| compound | case | theory | remark | Bader charge of the Hf atom [e] | total Bader charge of the ligands [e] | outward displacement of the Hf atom [Å] | length of the Hf atom's shortest bond to the surface [Å] | number of the Hf atom's remaining bonds to the surface |
|---|---|---|---|---|---|---|---|---|
| HfF4(-111) | top Hf atom (originally bonded to 6 F) carrying 4 Cl (the surface has 4 F fewer), 1.78 nm² cell | r²SCAN+rVV10 | a state may be metastable | 2.56 | -2.45 | 0.38 | 2.12 | 2 |
| surface-fluorinated monoclinic HfO2(-111) (F coverage: 18.3 atoms/nm²) | top Hf atom (originally bonded to 6 F; already out on the surface, 6.3 Å from its lattice site) carrying 1 THF, rebuilt surface, 1.31 nm² simulation cell | r²SCAN+rVV10 | a state may be metastable; the surface has many rebuilt forms, and lower ones may exist; the surface is metastable, as it has a lower form | 2.85 | 0.16 | -0.29 | 2.04 | 3 |